* U2Zr (P6/mmm): HSE06 formation energy per atom 0.13 eV atom⁻¹
* MnSb (manganese antimonide) (No. 63): LDA magnetic moment 1.29 μB/atom; vs measured: MnSb (NiAs type, P63/mmc): saturation moment per atom = 1.75 μB (extrapolated to 0 K)